Calculated properties

| Crystal | Symmetry | Case | Method | Result |
|---|---|---|---|---|
| Nb3TaAs2P2 | Cm | +0.5% biaxial strain in the (001) plane | DFT (PBEsol) | E_strained − E_unstrained 0.661 meV atom⁻¹; average in-plane stress (σxx + σyy)/2 (tensile > 0) 1.540 GPa |
| B1 lanthanum arsenide | - | +1% uniaxial strain along [111] | PET-OMAD-S (machine-learned potential) | E_strained − E_unstrained 0.046 meV atom⁻¹; stress along the uniaxial loading direction (positive for tension) 0.138 GPa |
| Co3Ta | R-3m | +2.4% biaxial strain in the (0001) plane | EAM (force field) | E_strained − E_unstrained 15.59 meV atom⁻¹; average in-plane stress (σxx + σyy)/2 (tensile > 0) 8.004 GPa |
| CdZnSeTe | P3m1 | +2.25% biaxial strain in the (11-20) plane | Stillinger-Weber (force field) | E_strained − E_unstrained 8.601 meV atom⁻¹; average in-plane stress (σxx + σyy)/2 (tensile > 0) 2.157 GPa |
| WTiN | Cm | -2.25% biaxial strain in the (001) plane | PET-OMAD-S (machine-learned potential) | E_strained − E_unstrained 13.60 meV atom⁻¹; average in-plane stress (σxx + σyy)/2 (tensile > 0) -8.455 GPa |
| Ga3AlN4 | P3m1 | +1% uniaxial strain along [0001] | PET-OMat-S (machine-learned potential) | E_strained − E_unstrained 1.139 meV atom⁻¹; stress along the uniaxial loading direction (positive for tension) 3.273 GPa |
| In4PAs2Sb | R3m | +3% biaxial strain in the (0001) plane, other dimensions held | GFN1-xTB (tight binding) | E_strained − E_unstrained 17.65 meV atom⁻¹; average in-plane stress (σxx + σyy)/2 (tensile > 0) 3.058 GPa |
| InSc6N7 | R-3m | +1.5% biaxial strain in the (0001) plane | DFT (PBEsol) | E_strained − E_unstrained 7.189 meV atom⁻¹; average in-plane stress (σxx + σyy)/2 (tensile > 0) 6.812 GPa |
| copper zinc tin sulfide | I-4 | +2.25% shear strain between [100] and [001] | DFT-LDA | E_strained − E_unstrained 1.454 meV atom⁻¹; shear stress τ 1.103 GPa |
| AlPt3 | Pm-3m | -1.6% biaxial strain in the (001) plane | MEAM (force field) | E_strained − E_unstrained 6.903 meV atom⁻¹; average in-plane stress (σxx + σyy)/2 (tensile > 0) -4.972 GPa |
| B1 lutetium monosulfide | - | -3% biaxial strain in the (110) plane | PBE+D3(BJ) | E_strained − E_unstrained 21.62 meV atom⁻¹; average in-plane stress (σxx + σyy)/2 (tensile > 0) -6.736 GPa |
| Al2PAs | R3m | -1% biaxial strain in the (0001) plane | SevenNet-l3i5 (machine-learned potential) | E_strained − E_unstrained 2.269 meV atom⁻¹; average in-plane stress (σxx + σyy)/2 (tensile > 0) -1.680 GPa |